DFT results

Compound & Space group & System & Functional & Remark & B$_{0}$ [GPa] & lab value \\
\hline
InGaBi$_{2}$ & P3m1 & - & PBEsol & - & 38 & - \\
Mg2Co3Ni3C2 & P4mm & - & PET-OMat-S (machine-learned potential) & - & 181 & - \\
Mn$_{2}$Fe$_{3}$Ni$_{5}$ & P2/m & - & MEAM (force field) & doubtful: it relaxed to a cell whose proportions differ from the given one's by over 8% & 171 & - \\
rock salt barium oxide & Fm-3m & - & MACE-MPA-0+D3(BJ) (machine-learned potential) & - & 69 & bulk modulus = 74.06 GPa (298 K, isothermal) \\
Ce3ZrO8 & C2/m & - & MACE-MPA-0+D3(BJ) (machine-learned potential) & - & 196 & - \\
CoNi$_{2}$Ru & Cmmm & - & MACE-MPA-0 (machine-learned potential) & - & 235 & - \\
Hg$_{2}$ZnTe$_{3}$ & C2 & - & SevenNet-0+D3(BJ) (machine-learned potential) & doubtful: it relaxed to a cell whose proportions differ from the given one's by over 8% & 22 & - \\
InLa & Pm-3m & same cell size and shape as ThLa & r2SCAN & - & 33 & - \\
Mg$_{2}$CdZnSe$_{4}$ & Pm & - & PET-MAD-S 1.6 (machine-learned potential) & - & 51 & - \\
beta-tin(II) telluride & - & - & rev-vdW-DF2 & - & 40 & bulk modulus = 42 GPa (NaCl type, mean cation polyhedral modulus, equals crystal's by symmetry) \\
SnCd$_{2}$F$_{6}$ & Cmmm & - & PBE & - & 84 & - \\
Ta & Im-3m & - & vdW-DF-cx & - & 210 & bulk modulus = 196 GPa (bcc, single crystal, 300 K, adiabatic) \\
HfNiGe & F-43m & on the lattice of HfNiSn & PET-OMat-S (machine-learned potential) & - & 80 & - \\
Mg$_{2}$AuCu$_{3}$ & R-3m & - & SevenNet-l3i5 (machine-learned potential) & - & 97 & - \\
Hf$_{3}$NbN$_{4}$ & Pm-3m & - & PBE & - & 279 & - \\
chalcopyrite CdSnSb$_{2}$ & - & - & PBEsol & - & 43 & - \\
PtAu & P-6m2 & - & PET-OMAD-S (machine-learned potential) & - & 229 & - \\
Pb2AlTaO6 & P4/mmm & - & LDA & - & 204 & - \\
cobalt (Co) & Fm-3m & - & CHGNet 0.3.0 (machine-learned potential) & - & 121 & bulk modulus = 187 GPa (fcc) \\
rock salt vanadium carbide & - & - & SCAN & - & 337 & - \\
Rh & Fm-3m & - & r2SCAN+rVV10 & - & 293 & bulk modulus = 276 GPa (fcc) \\
SrHfC4 & C2/m & - & PET-OMat-S (machine-learned potential) & - & 105 & - \\
NdAuPb & P6$_{3}$mc & - & MACE-MPA-0 (machine-learned potential) & - & 66 & - \\
Sn$_{2}$Si$_{3}$C$_{4}$Ge & Cm & - & SevenNet-l3i5 (machine-learned potential) & - & 142 & - \\